{"compound": "monoclinic HfO2", "space_group": "P21/c", "system": "Sc on Hf's site, net spin 2 μB at charge +1 and 1 μB at charge 0", "method": "DD-r²SCAN", "remark": "the same atoms are lower as another defect; the host also self-traps holes; such values missed their lab check", "vertical photoionisation energy for hole release from charge state +1 [eV]": 2.07}
{"compound": "monoclinic ZrO₂", "system": "substitutional Hg impurity at the Zr site, total spin moment of 0 μB in the 0 charge state and 1 μB in the -1 charge state, with a metastable structure in the 0 charge state", "method": "HISS", "remark": "a lower electronic state was found; one charge is never the lowest (negative U); the host also self-traps holes; such values missed their lab check", "vertical photoionisation energy for hole release from charge state 0 [eV]": 2.72}